Formula; Functional; Remark; Total dielectric constant (electronic + ionic)
amorphous 78SiO2·9.9P2O5·12.1GeO2; DFT (r2SCAN); a learned potential made the glass; 4.22
amorphous 50SiO2·34BaO·16ZrO2; DFT (r2SCAN); a learned potential made the glass; 10.3
a-Si43N31H26 (at.%, 2.495 g/cm3); DFT (r2SCAN); a learned potential made the glass; 9.01
a-Ge33Te40Se27; DFT (r2SCAN); a learned potential made the glass; 17.6
amorphous 47.4Ta2O5·28.1Al2O3·15.8SiO2·8.8HfO2; DFT (r2SCAN); a learned potential made the glass; 12.6
a-Si0.59B0.41O0.684N0.741; DFT (r2SCAN); a learned potential made the glass; 5.37
amorphous 31.5In2O3·37.8SnO2·22.4WO3·8.4Ga2O3; DFT (r2SCAN); a learned potential made the glass; 14.8
amorphous 60.5SnO2·31.4GeO2·8.1In2O3; DFT (r2SCAN); a learned potential made the glass; 12.6
amorphous Zr76Mg24 oxynitride with 38% N; DFT (r2SCAN); a learned potential made the glass; 24.5
amorphous As25Se51S24; DFT (r2SCAN); a learned potential made the glass; 8.97
amorphous Hf63Zr30Mg7 oxide; DFT (r2SCAN); a learned potential made the glass; 19.6
a-Si0.63B0.28Al0.09O0.797N0.679; DFT (r2SCAN); a learned potential made the glass; 5.98